DFT results

compound  system  functional  result
association complex formed by RuH2Cl2 and SiH4 in the gas phase before they exchange ligands to yield RuH3Cl and SiH3Cl  triplet  ωB97X-D3(BJ)  entropy at 298 K and 1 bar relative to the separated reactants -139.0 J/(mol K); Ru-Si distance (additional bond between the two reactants) 2.72 Å; Ru-Si Mayer bond order (additional bond between the two reactants) 0.28; Ru-H distance (additional bond between the two reactants) 2.19 Å; Ru-H Mayer bond order (additional bond between the two reactants) 0.14; total Hirshfeld charge on the first reactant's atoms -0.10 e
pre-reaction complex of the gas-phase protolysis InCl2I + HI → InClI2 + HCl  singlet  ωB97X-D3(BJ)  entropy at 298 K and 1 bar relative to the separated reactants -116.3 J/(mol K); total Hirshfeld charge on the first reactant's atoms -0.27 e
reaction intermediate of Ta(CH3)3Cl2 + Zn(C2H5)2 → Ta(C2H5)(CH3)2Cl2 + Zn(C2H5)(CH3) (ligand exchange, gas phase)  singlet, with both the old and the new bonds, off the path  ωB97X-D3(BJ)  entropy at 298 K and 1 bar relative to the separated reactants -194.4 J/(mol K); Cl-Zn distance (additional bond between the two reactants) 2.29 Å; Cl-Zn Mayer bond order (additional bond between the two reactants) 0.64; total Hirshfeld charge on the first reactant's atoms -0.13 e
TiI3···GeH3I product complex formed by gas-phase abstraction from TiI4 by GeH3  doublet  ωB97X-D3(BJ)  entropy at 298 K and 1 bar relative to the separated reactants -124.3 J/(mol K); total Hirshfeld charge on the first reactant's atoms -0.21 e; net spin population on the first reactant's atoms 0.99
product complex of the gas-phase ligand exchange V(N(CH3)2)4 + AlH3 → VH(N(CH3)2)3 + AlH2(N(CH3)2)  doublet  ωB97X-D3(BJ)  entropy at 298 K and 1 bar relative to the separated reactants -174.6 J/(mol K); N-Al distance (additional bond between the two reactants) 1.91 Å; N-Al Mayer bond order (additional bond between the two reactants) 0.67; total Hirshfeld charge on the first reactant's atoms 0.17 e; net spin population on the first reactant's atoms 1.01
reactant complex of the gas-phase ligand exchange Mo((CH3)3CN)2(N(CH3)2)2 + Al(CH3)3 → Mo((CH3)3CN)2(N(CH3)2)(CH3) + Al(N(CH3)2)(CH3)2  singlet  ωB97X-D3(BJ)  entropy at 298 K and 1 bar relative to the separated reactants -227.2 J/(mol K); total Hirshfeld charge on the first reactant's atoms 0.37 e
the reactant complex of the gas-phase ligand exchange Ta(CH3)3Cl2 + Ga(CH3)3 → Ta(CH3)4Cl + Ga(CH3)2Cl  singlet  ωB97X-D3(BJ)  entropy at 298 K and 1 bar relative to the separated reactants -228.5 J/(mol K); Ta-Ga distance (additional bond between the two reactants) 2.81 Å; Ta-Ga Mayer bond order (additional bond between the two reactants) 0.17; Ta-C distance (additional bond between the two reactants) 2.76 Å; Ta-C Mayer bond order (additional bond between the two reactants) 0.28; total Hirshfeld charge on the first reactant's atoms -0.07 e
post-reaction complex of the gas-phase protolysis Ta(CH3O)5 + HCl → Ta(CH3O)4Cl + CH3OH  singlet  ωB97X-D3(BJ)  entropy at 298 K and 1 bar relative to the separated reactants -150.3 J/(mol K); total Hirshfeld charge on the first reactant's atoms 0.11 e